Calculated properties

CaMg5ZnCu in Imm2 was studied in PET-OMat-S (machine-learned potential) (remark: doubtful: the cell and its end members may not have kept one structure), where its alloy formation enthalpy from the Immm parent compounds CaMg5Cu2 and CaMg5Zn2 equals -0.028 meV atom⁻¹.